{"formula": "lanthanum dititanate pyrochlore", "case": "Sr_La center, 1 of 8 replaced", "xc": "PBE", "substitutional energy [eV]": 3.4}
{"formula": "LuBiAl2O6", "sg": "R3, No. 146", "case": "Ge_Bi center, 1 of 4 replaced", "xc": "PBE", "substitutional energy [eV]": 1.0}
{"formula": "TiNbRu4Al2", "sg": "R-3m", "case": "Sn substituting for Al, 1 in 8", "xc": "r2SCAN", "substitutional energy [eV]": 0.8}
{"formula": "antifluorite lithium sulfide", "case": "Cd_Li center, 1 of 32 replaced", "xc": "PBE", "substitutional energy [eV]": 3.4}
{"formula": "matlockite-type BaFI", "sg": "P4/nmm", "case": "Br substituting for I, 1 in 8", "xc": "revPBE", "remark": "doubtful: it includes the strain energy of another functional's geometry", "substitutional energy [eV]": -0.6}
{"formula": "tantalum nitride", "sg": "P-6m2, No. 187", "case": "W_Ta center, (0001)-oriented, in-plane biaxial strain of -2.4%, 1 of 18 sites doped", "xc": "PBE", "remark": "doubtful: it includes the strain energy of another functional's geometry", "substitutional energy [eV]": 1.6}
{"formula": "In2Al2N3P", "sg": "Pmm2, No. 25", "case": "Zn_Al center (next to 2 N), 1 of 8 replaced", "xc": "optB88-vdW", "remark": "doubtful: it includes the strain energy of another functional's geometry", "substitutional energy [eV]": 1.4}
{"formula": "VTiCN", "sg": "R3m", "case": "Hf substituting for Ti, 1 in 7", "xc": "PET-OMat-S (machine-learned potential)", "substitutional energy [eV]": 0.1}
{"formula": "MgZn7O8", "sg": "Amm2", "case": "Ag substituting for Zn (site 3 of 4), 1 in 14", "xc": "revPBE", "remark": "doubtful: it includes the strain energy of another functional's geometry", "substitutional energy [eV]": 3.9}
{"formula": "Al6O", "sg": "R-3m", "case": "N substituting for O, 1 in 4", "xc": "SevenNet-0 (machine-learned potential)", "substitutional energy [eV]": 3.0}
{"formula": "KBa4Sb3O", "sg": "Fmmm, No. 69", "case": "La_Ba center, 1 of 16 replaced", "xc": "PET-OMat-S (machine-learned potential)", "substitutional energy [eV]": -0.3}
{"formula": "Li2CoCl4", "sg": "Cmmm, No. 65", "case": "Cu_Co center, 1 of 4 replaced", "xc": "MACE-MPA-0 (machine-learned potential)", "substitutional energy [eV]": 0.2}
{"formula": "ordered Ge1.5Si1.5N4", "sg": "P-6, No. 174", "case": "O_N center (next to 3 Ge), 1 of 16 replaced", "xc": "SevenNet-0+D3(BJ) (machine-learned potential)", "substitutional energy [eV]": -1.7}
{"formula": "Cr2AlB2 MAB phase", "case": "Ga_Al center, +1% biaxial strain in the (100) plane (indexed on the ordered cell), 1 in 5", "xc": "PBE", "remark": "doubtful: it includes the strain energy of another functional's geometry", "substitutional energy [eV]": 0.8}
{"formula": "HgCdSTe", "sg": "P-4m2", "case": "As substituting for S, 1 in 8", "xc": "PET-OMat-S (machine-learned potential)", "substitutional energy [eV]": 1.1}
{"formula": "ordered Mg0.75Zn0.25O", "sg": "Pm-3m, No. 221", "case": "In_Zn center, 1 of 4 replaced", "xc": "PET-OMat-S+D3(BJ) (machine-learned potential)", "substitutional energy [eV]": 2.3}
{"formula": "zirconium nitride", "sg": "I4/mmm, No. 139", "case": "Mo_Zr center, (001)-oriented, in-plane biaxial strain of -0.75%, 1 of 16 sites doped", "xc": "PBE", "substitutional energy [eV]": 3.1}
{"formula": "Cd3Hg3S5Se", "sg": "P3m1, No. 156", "case": "Ga_Hg center (site 2 of 3), 1 of 9 replaced", "xc": "SCAN", "remark": "doubtful: it includes the strain energy of another functional's geometry", "substitutional energy [eV]": -0.8}
{"formula": "PtPd2NiSi2", "sg": "P-4m2, No. 115", "case": "Au_Pt center, 1 of 4 replaced", "xc": "BLYP", "remark": "doubtful: it includes the strain energy of another functional's geometry", "substitutional energy [eV]": 1.4}
{"formula": "Si5C3", "sg": "Pm", "case": "As substituting for Si (site 4 of 5), 1 in 20", "xc": "PET-OMat-S (machine-learned potential)", "substitutional energy [eV]": 0.7}
{"formula": "ordered Si0.5Ge0.5C", "sg": "P-4m2, No. 115", "case": "N_C center (next to 4 Si), 1 of 16 replaced", "xc": "PET-OMat-S (machine-learned potential)", "substitutional energy [eV]": -0.9}
{"formula": "ordered Si0.625Ge0.375", "sg": "P-43m, No. 215", "case": "Ga_Si center (next to 3 Ge and 1 Si), 1 of 20 replaced", "xc": "PBEsol", "remark": "doubtful", "substitutional energy [eV]": 0.2}
{"formula": "zinc-blende tin carbide", "sg": "F-43m, No. 216", "case": "Al_Sn center, 1 of 16 replaced", "xc": "PBEsol", "substitutional energy [eV]": -0.6}
{"formula": "ordered In0.5Al0.5P0.5As0.5", "sg": "Pmm2, No. 25", "case": "Sn_Al center, 1 of 8 replaced", "xc": "PET-OMat-S (machine-learned potential)", "substitutional energy [eV]": 1.2}